Crystal; Space group; Case; Functional; Remark; Result
one In atom on free-standing monolayer 1H-WSe2 with two neighbouring empty Se columns; -; -; RPBE on r²SCAN+rVV10 geometries; "not checked against measurements; the highest hop lies on one face, not in the crossing; leaving the opening costs more"; barrier to pass through the sheet from where it lands 1.02 eV
Ru_5 on TiN(111) with the next N plane completely substituted by NH groups; -; without surface reaction; GGA-PBEsol; "the same calculation in r2SCAN+rVV10 missed its lab check; a much lower form may have been missed; rests on an intact structure that is metastable against reacting with the surface; an idealized termination"; energy of the heaped or upright form less the flat-lying form -3.12 eV
decomposition of surface-bound CH3CH to surface-bound CH3C and hydrogen adatom on W(110); -; -; optB88-vdW//rev-vdW-DF2; the same calculation in rev-vdW-DF2 missed its lab check; activation barrier from the adsorbed reactant 0.12 eV
decomposition of surface-bound CH3 to surface-bound CH2 and hydrogen adatom on Ru(0001); -; -; optB88-vdW//rev-vdW-DF2; not checked against measurements; reaction energy (each species adsorbed separately) -0.13 eV
Y-doped polar orthorhombic HfO2 (Pca2₁) with Y on 6.25% of cation sites and charge-compensating vacancies on 1.56% of O sites; -; (111) film, equibiaxial strain -3%, one SQS realization, cell contents Hf30Y2O63; r²SCAN; not checked against measurements; "lattice constant a 5.187 Å; lattice constant b 4.997 Å; lattice constant c 5.056 Å"
Si; -; carbon–hydrogen defect pair (C_{Si}–H_{i}), charge 0, C3v symmetry, local vibrational mode: the 3rd highest of 4, 2-fold degenerate; r²SCAN; -; "harmonic wavenumber 633 cm-1; harmonic wavenumber (64-site cell, one k-point) 637 cm-1; harmonic wavenumber (D in place of the defect's H) 594 cm-1; harmonic wavenumber (¹³C in place of ¹²C at the defect's C) 616 cm-1"
reaction IrCp(CO)2* + O* → IrCp(CO)* + CO2* on Ir(211); -; -; rev-vdW-DF2; "this method missed its lab check; a pose with a barely broken bond is lower; a lower path, on which other bonds change too, may exist; only an estimate, as no saddle converged"; activation barrier from the separately adsorbed reactants 1.95 eV
InCl3 on an a-InGaZnO4 surface with an OH density of 6.9 nm⁻²; -; undissociated, 0.86 molecules/nm²; rev-vdW-DF2//r²SCAN+rVV10; "not checked against measurements; partly dissociated, with a bond stretched by over 18%; one small patch, and a learned potential made the glass; counts from the monomer, though the vapour can be largely dimers; the surface is metastable, as it has a lower form; a bond of the surface opens"; adsorption energy (negative if bound) -2.42 eV
SiH3N(CH3)2 adspecies on the Si termination of NbSi2(10-12); -; -; rev-vdW-DF2; some starts fell apart, so it may be short-lived; longest Si-H bond length within the adsorbate 1.70 Å
(221) CoSi2 surface; -; fluorite structure, unreconstructed, vicinal to (111), terraces terminated by a complete Si-Co-Si trilayer, second most stable edge termination in PBEsol at mid-range chemical potentials, lowest-coordinated atom 4-fold Si, Si excess of 1 per period relative to bulk plus terraces; LDA on rescaled PBEsol geometries; not checked against measurements; surface energy (chemical potentials midway between the pure elements' limits) 2.23 J/m2
reaction Al(CH3)2(Cp)* → Al(CH3)(Cp)* + CH3* on Al/Co-terminated CoAl(110); -; -; harmonic transition-state theory on optB88-vdW//rev-vdW-DF2; "the same calculation in rev-vdW-DF2 missed its lab check on barriers; no saddle, as the path falls straight to the products"; "log10 of the forward rate constant in s⁻¹ (200 °C) 13.0; log10 of the forward rate constant in s⁻¹ (300 °C) 13.1; log10 of the forward rate constant in s⁻¹ (400 °C) 13.1; log10 of the backward rate constant in s⁻¹ (300 °C, per site at unit coverages) 0.8; log10 of the reaction probability per collision from the gas (300 °C) 0.0"
PdAl; P213; Al on Pd's site; r²SCAN + dilute-defect thermodynamics with r²SCAN vibrations; not checked against measurements; "log10 of the equilibrium concentration per lattice site at 400 °C (stoichiometric crystal) -10.9; log10 of the equilibrium concentration per lattice site at 400 °C (0.2 at.% excess Al) -2.7; log10 of the equilibrium concentration per lattice site at 400 °C (0.2 at.% excess Pd) -19.1"